Computed values

Q: What does HISS give for the (100) surface of MgTiO3 in P-1 (5.0 Å film)?
A: The theoretical band gap is 5.99 eV.
As measured, bulk MgTiO3 (geikielite, R-3) has a band gap of 3.7 eV.